Computed values

the reaction NiCl2* + BH2* → NiCl* + BH2Cl* on Ni(111) | harmonic transition-state theory on optB88-vdW//rev-vdW-DF2 (remark: the same calculation in rev-vdW-DF2 missed its lab check on barriers; only an estimate, as no saddle converged) | log10(kf/s⁻¹) at 200 °C, per site at unit coverages 6.7 | log10(kf/s⁻¹) at 300 °C, per site at unit coverages 7.6 | log10(kf/s⁻¹) at 400 °C, per site at unit coverages 8.3 | log₁₀(k_−1/s⁻¹), reverse step, per site with θ = 1 for each reacting adsorbate, T = 300 °C 12.6
4H-SiC, C-site Cl, 4H polytype, +3 charge state at the carbon h site | PBEsol (partly with r²SCAN force constants) + T-matrix (remark: not checked against measurements; the defect's scattering is probably a little low; a charged defect's resonance can depend on the cell's size; from a small supercell, whose images affect the defect strongly) | frequency of the lowest phonon-scattering resonance, sharp or broad, determined from scattering phase shifts 6.5 THz
m-HfO2, Li–La complex (Li_i–La_Hf), charge +1, spin 1/2, about C1 symmetry, nucleus: O with 3 Hf at 2.03 to 2.13 Å, 2.74 Å from the atom with the most spin | r²SCAN on HSE06 geometries (remark: the sign means little, as η is near 1) | ¹⁷O CQ 0.54 MHz
amorphous In-Ga-Zn oxide (In:Ga:Zn = 2:1:3), hydroxyl's O at an O vacancy holding two H (charge +2) | HSE06 ΔSCF on r²SCAN geometries (remark: a learned potential made the glass; some sites include a lasting rearrangement of the glass) | 1-sigma scatter of the oxygen 1s core-electron binding energy shift (ΔCEBE) across 7 sites 0.40 eV
dissociation of adsorbed SiCl2OH into adsorbed SiCl2 and OH on the Si-terminated Mo5Si3(110) surface | harmonic transition-state theory on optB88-vdW//rev-vdW-DF2 (remark: the same calculation in rev-vdW-DF2 missed its lab check on barriers) | log10 kf(200 °C) in s⁻¹ 7.0 | log10 kf(300 °C) in s⁻¹ 8.1 | log10 kf(400 °C) in s⁻¹ 8.8 | log₁₀(k_−1/s⁻¹), reverse step, per site with θ = 1 for each reacting adsorbate, T = 300 °C 8.3
rutile SnO2 (space group P4_2/mnm, #136), In–In complex (In_Sn–In_Sn), charge -1, spin 1/2, about Cs symmetry, nucleus: Sn with 6 O at 2.05 to 2.08 Å, 4.76 Å from the atom with the most spin, mean of 2 alike | r²SCAN on HSE06 geometries | atomic spin population (Voronoi partitioning) 0.000 electrons
amorphous indium hafnium zinc oxide (In:Hf:Zn = 3:1:2 in atomic ratio) with interstitial hydrogen, model 1 (145 atoms/cell) | HSE06 + transition-state theory with r²SCAN prefactors (remark: a learned potential made the glass; the activation energy is too high, to judge by measurements on In-Ga-Zn oxides) | common logarithm of the defect's effective diffusion coefficient in cm² s⁻¹, 100 °C, EF = EC, trapping at charge -1 included -17.0 | common logarithm of the defect's effective diffusion coefficient in cm² s⁻¹, 200 °C, EF = EC, trapping at charge -1 included -13.8 | common logarithm of the defect's effective diffusion coefficient in cm² s⁻¹, 300 °C, EF = EC, trapping at charge -1 included -11.7 | common logarithm of the defect's effective diffusion coefficient in cm² s⁻¹, 400 °C, EF = EC, trapping at charge -1 included -10.3
TiCl2F2 + HF → TiClF3 + HCl (gas-phase protonolysis) | PBE0-D3(BJ)//ωB97X-D3(BJ) (remark: the same calculation in ωB97M-V missed its lab check on transition metals' reaction enthalpies) | ΔH_rxn at 298 K -23.5 kJ/mol
CH3 adsorbed on Si-terminated NbSi2(10-12) precovered with 7.8 CH3 per nm², supercell area of 1.53 nm² | r²SCAN+rVV10//rev-vdW-DF2 (remark: the same calculation in rev-vdW-DF2 missed its lab check on clean surfaces; the surface itself rearranges; the layer rearranges into a higher form than its reference, and a lower one may exist; may include a further rebuilding of the surface) | adsorption energy (negative values indicate binding) -1.43 eV | coverage-induced change in adsorption energy from the clean surface (positive if weaker) 1.09 eV
monoclinic Ga2O3, Ga-site W, charge 0, spin 3/2, on the Ga site with 6 O at a mean 2.00 Å, about Cs symmetry, nucleus: Ga with 4 O at 1.83 to 1.86 Å, 3.36 Å from the atom with the most spin, mean of 2 alike | HSE06 (remark: the isotropic part lacks core polarization) | isotropic hf interaction constant a of ⁶⁹Ga 24.6 MHz | ⁶⁹Ga anisotropic hyperfine parameter b (A∥ = a + 2b) 0.88 MHz
intermediate of the gas-phase reaction Hf(CH3O)(MeCp)2(CH3) + HOSiH2OSiH2OH → Hf(OSiH2OSiH2OH)(CH3O)(MeCp)2 + CH4, singlet, whose only reacting bonds are the old H-O and the new H-C, off the path; path: direct proton transfer from the second OH; second reactant: a molecular model of a pair of neighbouring silanols; surface modeled: silica | ωB97M-V//ωB97X-D3(BJ) (remark: not checked against measurements) | ΔH_298 with respect to the isolated reactants -222.0 kJ/mol
amorphous indium-zinc oxide (5:1 In:Zn), O atom (bonded to 3 In; 3.40 Å from the defect) at an O vacancy with one H 3.7 Å away (charge -1; as H on metal; the missing O was bonded to 3 In; the metals nearest to the vacant site are In at 1.9 Å, In at 2.0 Å, In at 2.4 Å, In at 2.7 Å and Zn at 4.0 Å) | r²SCAN (remark: such values missed their lab check; a learned potential made the glass; the structure isn't a minimum in HSE06; it may ionize in a larger cell; metals trap two of the electrons, and in HSE06 such forms are almost never as stable as charge +1) | C_Q(¹⁷O) 6.18 MHz | EFG asymmetry parameter η 0.70
surface reaction NH3* + F* ⟶ NH2* + HF* on the Rh(100) slab | r²SCAN+rVV10//rev-vdW-DF2 (remark: not checked against measurements) | reaction energy with each species adsorbed separately 0.40 eV
amorphous In-Ga oxide (In:Ga = 3:1), O atom (of a hydroxyl; neighbours Ga at 1.97 Å (which has 4 O), In at 2.34 Å (5 O), In at 2.64 Å (6 O); H at 0.986 Å; 0.99 Å from the defect) at an O vacancy holding two H (charge +2; as one H on metal and a hydroxyl; the missing O was bonded to 2 In and 2 Ga; nearest metals Ga at 1.8 Å, In at 2.4 Å, Ga at 2.4 Å, In at 2.4 Å and Ga at 3.4 Å) | r²SCAN (remark: such values missed their lab check; a learned potential made the glass; the sign means little, as η is near 1) | C_Q(¹⁷O) 5.11 MHz | EFG asymmetry parameter η 0.98
MFM capacitor at V = 0 (film: Pca21 Hf0.5Zr0.5O2 (001), both electrodes: Mo (110)), thickness 8 cation planes, ordered alloy, bcc Mo electrodes strained onto the film, abrupt single-domain, P with respect to cubic fluorite, top interface with its first electrode layer replaced by Al, P directed away from the top | r²SCAN+rVV10 (remark: not checked against measurements; an electrode reconstructed) | modification-induced shift of the top electron barrier height relative to the unmodified interface -0.29 eV
HfC (space group Fm-3m, #225), interstitial Ru (Ru_i) diffusion | PBEsol on r²SCAN geometries (remark: not checked against measurements) | migration energy for three-dimensional diffusion 0.77 eV | highest saddle-point energy along the Ru diffusion path relative to bulk Ru 9.56 eV